First-principles data

formula, symmetry, system, theory, remark, energy of substitution [eV]
NbSi3C4, Pm, "N(C) (site 1 of 8), 1 in 16", HSE06, doubtful: it includes the strain energy of another functional's geometry, -1.48
Zr2TaC2N, P3m1, "Si(C) (next to 3 Ta and 3 Zr), 1 in 8", r²SCAN, -, 3.44
Pd3Ni3In14, R3m, "Co(Ni), 1 in 6", HSE06, -, 1.35
Ni4Cu3Al, Pmm2, "Hg(Al), 1 in 4", HSE06, -, 2.28
ScAgSn, P63mc, "In(Sn), 1 in 12", WC, doubtful: it includes the strain energy of another functional's geometry, 0.55
MnBi2GeS6, R3, "Cd(Bi) (site 1 of 2), 1 in 6", r²SCAN, "not the ground state; doubtful: the run may have ended in a false, metastable or unconverged electronic or spin state", -0.18
chalcopyrite-type CuPN2, -, "Se(N), 1 in 20", r2SCAN+rVV10, -, 4.32
Hf4RhAu, P4/mmm, "Ti(Hf) (13-fold site), 1 in 16", HSE06, -, 0.23
Mg3CdZn2S6, Cm, "Na(Mg) (site 1 of 3), 1 in 9", r2SCAN+D3(BJ), -, 2.88
BeHfSi, P63/mmc, "Sn(Si), 1 in 24", HSE06, -, 2.02
La3IrPt2, C2/m, "Pd(Pt) (site 2 of 2), 1 in 12", r2SCAN+SOC, doubtful: it includes the strain energy of another functional's geometry, 0.74
CdAs2, I4122, "W substituting for Cd, 1 in 8", GGA-PBEsol, -, 3.48